DFT results

LaPt4Ga (space group Cmmm), (001) surface; RPBE; RPBE-calculated adsorption energy E<sub>ads</sub> for CH<sub>3</sub> 0.47 eV
Hf2WTe2 (space group I4/mmm), (001) surface; r²SCAN+rVV10; E<sub>vac</sub> − E<sub>F</sub> 3.88 eV
ordered MgTe<sub>0.0625</sub>Se<sub>0.75</sub>S<sub>0.1875</sub> (space group P6<sub>3</sub>/mmc); HSE; computed band gap E<sub>g</sub> 3.18 eV
CaMo<sub>3</sub>S<sub>4</sub> (space group P-1), neutral sulfur vacancy defect (v<sub>S</sub>), μ_S at the S-rich limit; r²SCAN; E<sub>form</sub> 3.70 eV
Hf<sub>4</sub>As<sub>8</sub>O<sub>27</sub> (space group P1); r²SCAN; net spin moment 0.00 μB per atom
AuSnO<sub>4</sub>(130) (space group Cmmm); r²SCAN; specific surface energy 1.09 J m⁻²
RhIrSb (space group Pnma); r²SCAN; volume 16.1 Å³ per atom
Ce<sub>2</sub>Y<sub>2</sub>UO<sub>10</sub> (space group R-3m), element: O; r²SCAN; E<sub>f</sub>(V_O) at the surface 2.73 eV
LiNbO3-type ZnTiO3 (space group R3c); r²SCAN+U; modulus of elasticity in shear 82 GPa; elastic modulus 217 GPa
CmZrO<sub>4</sub> (space group Fd-3m); r²SCAN; modulus of elasticity in shear 87 GPa; elastic modulus 229 GPa
CuNbO<sub>4</sub> (space group P2/c); r²SCAN; net spin moment 0.00 μB per atom
SrW6O12 (space group R-3), (10-11) surface; r²SCAN (remark: on (10−11), next to O and W); kinetic barrier to dissociative adsorption of H<sub>2</sub> gas with the r2SCAN meta-GGA 0.56 eV; H<sub>2</sub> dissociation barrier relative to the adsorbed molecule at the r2SCAN level 0.78 eV; E<sub>TS</sub> for H<sub>2</sub> dissociation in r2SCAN 0.56 eV; r2SCAN dissociative adsorption energy of H<sub>2</sub> (adjacent fragments) -0.35 eV
BaThO3 (space group R-3); r²SCAN+rVV10; modulus of elasticity in shear 32 GPa; elastic modulus 86 GPa
LiCaLaWO<sub>6</sub>(10-1) (space group P2<sub>1</sub>); r²SCAN; specific surface energy 0.89 J m⁻²
Mg<sub>4</sub>W<sub>13</sub>Ru<sub>12</sub> (space group I-43m), nonmagnetic calculation; r²SCAN; E<sub>f</sub> 0.14 eV atom⁻¹
Lu₁₄RhHfW₈O₄₈ (space group P2); r²SCAN; K<sub>0</sub> 181 GPa
Mg<sub>3</sub>Rh<sub>2</sub>Pd<sub>2</sub>Bi(001) (space group P4/nmm); r²SCAN; specific surface energy 0.12 J m⁻²
Nb3Sn2B4 (space group Immm); r²SCAN; E<sub>f</sub> -0.51 eV atom⁻¹
SrMn4(PO4)6 (space group R-3); HSE; E<sub>f</sub> -2.15 eV atom⁻¹
ordered In<sub>0.5</sub>Ga<sub>0.5</sub>Te (space group R3m); r²SCAN; volume 34.5 Å³ per atom
Pt<sub>4</sub>ZnAl<sub>4</sub>Si<sub>3</sub> (space group R3m); revTPSS; density ρ 8.74 g/cm^3; DOS(E<sub>F</sub>) 0.37 per eV per atom
Ti<sub>4</sub>Ge<sub>2</sub>N<sub>3</sub> (space group R-3m); r²SCAN; K<sub>0</sub> 197 GPa
Sc<sub>37</sub>Si<sub>30</sub>S<sub>7</sub> (space group Immm); r²SCAN; E<sub>f</sub> -1.10 eV atom⁻¹
BeAl<sub>2</sub>SnN<sub>4</sub> (space group I-42m); r²SCAN; E<sub>f</sub> -1.01 eV atom⁻¹